Within strained cells' levels (r²SCAN, without spin-orbit coupling), NaAlSn5 (P21) is found to have a holes' deformation potential of 1.1 eV.